Simulation summary

According to r²SCAN+rVV10, amorphous Sb37Ge21Te42 (remark: a learned potential made the glass) has a density of 5.787 g/cm³, a Young's modulus of 25.308 GPa, a mean coordination of 2.957, a mean bond length of 2.804 Å and a formation energy of 0.061 eV/atom.
According to r²SCAN with HSE06's shift, non-crystalline Ta0.62Mg0.38O1.93 (remark: a learned potential made the glass) has a calculated Tauc gap of 4.956 eV and a refractive index at 633 nm of 1.962.
According to DFT-r2SCAN, a Ce_{Al} center in non-crystalline Al–Hf–O (25 at.% Al, 12.5 at.% Hf and 62.5 at.% O) (EF = E_VBM, μ_Ce = E(fcc Ce), μ_Al = E(fcc Al), energies per atom, average over sites) (remark: the same calculation in HSE06 failed its lab check; a learned potential made the glass) has a formation energy (charge +1) of -2.03 eV.
According to r²SCAN+rVV10, non-crystalline Bi0.36Si0.26Te0.38O1.82 (remark: a learned potential made the glass) has a density of 5.961 g/cm³, a Young's modulus of 47.701 GPa, a mean coordination of the cations of 4.527, a mean bond length of 2.038 Å and a formation energy of -1.701 eV/atom.
According to r²SCAN+rVV10, non-crystalline Ta0.64Zr0.2Ti0.16O2.32 (remark: a learned potential made the glass) has a density of 6.84 g/cm³.
According to r²SCAN+rVV10, non-crystalline La0.63Ti0.37O1.685 (remark: a learned potential made the glass; this method failed its lab check; its conductivities tend to be low) has a Allen-Feldman thermal conductivity (600 K) of 0.885 W/(m K).
At the r²SCAN+rVV10 level, non-crystalline C-H-B (40 at.% H and 11 at.% B, balance C, density 1.410 g/cm³) (remark: a learned potential made the glass) shows a harmonic heat capacity (100 K) of 0.334 J/(g K), a harmonic heat capacity (150 K) of 0.534 J/(g K), a harmonic heat capacity (200 K) of 0.737 J/(g K), a harmonic heat capacity (250 K) of 0.942 J/(g K), a harmonic heat capacity (300 K) of 1.14 J/(g K) and a harmonic heat capacity (400 K) of 1.51 J/(g K).
According to DFT-r2SCAN, a-W0.6Ni0.23Mo0.17 (remark: a learned potential made the glass) has a density of 15.555 g/cm³, a mean coordination of 12.6, a mean bond length of 2.787 Å and a formation energy of 0.309 eV/atom.